Computed values

a-Si$_{0.72}$Ba$_{0.19}$Mg$_{0.09}$O$_{0.545}$N$_{0.784}$ by r2SCAN+rVV10 (remark: a learned potential made the glass) → phonon heat capacity C$_{v}$(500 K) in the harmonic approximation 0.689 J/(g K), phonon heat capacity C$_{v}$(600 K) in the harmonic approximation 0.731 J/(g K)
amorphous Ti85Pb8Nb7 oxide by r2SCAN+rVV10 (remark: a learned potential made the glass) → phonon heat capacity C$_{v}$(100 K) in the harmonic approximation 0.215 J/(g K), phonon heat capacity C$_{v}$(150 K) in the harmonic approximation 0.340 J/(g K), phonon heat capacity C$_{v}$(200 K) in the harmonic approximation 0.439 J/(g K), phonon heat capacity C$_{v}$(250 K) in the harmonic approximation 0.513 J/(g K), phonon heat capacity C$_{v}$(300 K) in the harmonic approximation 0.568 J/(g K), phonon heat capacity C$_{v}$(400 K) in the harmonic approximation 0.639 J/(g K)
Zr$_{39}$Cu$_{33}$Ti$_{28}$ metallic glass by r²SCAN (remark: a learned potential made the glass; some cells are partly ordered) → phonon heat capacity C$_{v}$(100 K) in the harmonic approximation 0.239 J/(g K), phonon heat capacity C$_{v}$(150 K) in the harmonic approximation 0.294 J/(g K), phonon heat capacity C$_{v}$(200 K) in the harmonic approximation 0.319 J/(g K), phonon heat capacity C$_{v}$(250 K) in the harmonic approximation 0.331 J/(g K), phonon heat capacity C$_{v}$(300 K) in the harmonic approximation 0.339 J/(g K), phonon heat capacity C$_{v}$(400 K) in the harmonic approximation 0.346 J/(g K)
amorphous 72.3In$_{2}$O$_{3}$-21.4ZnO-6.2Al$_{2}$O$_{3}$ (mol%) by r2SCAN+rVV10 (remark: a learned potential made the glass) → phonon heat capacity C$_{v}$(100 K) in the harmonic approximation 0.173 J/(g K), phonon heat capacity C$_{v}$(150 K) in the harmonic approximation 0.250 J/(g K), phonon heat capacity C$_{v}$(200 K) in the harmonic approximation 0.309 J/(g K), phonon heat capacity C$_{v}$(250 K) in the harmonic approximation 0.352 J/(g K), phonon heat capacity C$_{v}$(300 K) in the harmonic approximation 0.382 J/(g K), phonon heat capacity C$_{v}$(400 K) in the harmonic approximation 0.420 J/(g K)
amorphous Si69B31 oxide by r2SCAN+rVV10 (remark: a learned potential made the glass) → phonon heat capacity C$_{v}$(500 K) in the harmonic approximation 1.03 J/(g K), phonon heat capacity C$_{v}$(600 K) in the harmonic approximation 1.10 J/(g K)
amorphous 44.9Ta$_{2}$O$_{5}$-39.1ZrO$_{2}$-8.7SiO$_{2}$-7.2BaO (mol%) by r2SCAN+rVV10 (remark: a learned potential made the glass) → phonon heat capacity C$_{v}$(500 K) in the harmonic approximation 0.393 J/(g K), phonon heat capacity C$_{v}$(600 K) in the harmonic approximation 0.408 J/(g K)
amorphous Hf77Si23 oxynitride with 29% N by r2SCAN+rVV10 (remark: a learned potential made the glass) → phonon heat capacity C$_{v}$(100 K) in the harmonic approximation 0.119 J/(g K), phonon heat capacity C$_{v}$(150 K) in the harmonic approximation 0.176 J/(g K), phonon heat capacity C$_{v}$(200 K) in the harmonic approximation 0.222 J/(g K), phonon heat capacity C$_{v}$(250 K) in the harmonic approximation 0.258 J/(g K), phonon heat capacity C$_{v}$(300 K) in the harmonic approximation 0.286 J/(g K), phonon heat capacity C$_{v}$(400 K) in the harmonic approximation 0.324 J/(g K)
amorphous 62.1SiO$_{2}$-13K$_{2}$O-24.9MgO (mol%) by r2SCAN+rVV10 (remark: a learned potential made the glass) → phonon heat capacity C$_{v}$(100 K) in the harmonic approximation 0.319 J/(g K), phonon heat capacity C$_{v}$(150 K) in the harmonic approximation 0.469 J/(g K), phonon heat capacity C$_{v}$(200 K) in the harmonic approximation 0.588 J/(g K), phonon heat capacity C$_{v}$(250 K) in the harmonic approximation 0.684 J/(g K), phonon heat capacity C$_{v}$(300 K) in the harmonic approximation 0.762 J/(g K), phonon heat capacity C$_{v}$(400 K) in the harmonic approximation 0.875 J/(g K)